First-principles data

the gas-phase reaction [MnI2]2 → 2 MnI2 was studied in a collision-limit estimate on PBE0-D3(BJ) (remark: not checked against measurements; a ground state's spin is unsure), where its log10(k∞,max/s⁻¹) at 200 °C equals 2.3, its log10(k∞,max/s⁻¹) at 300 °C equals 5.1 and its log10(k∞,max/s⁻¹) at 400 °C equals 7.1.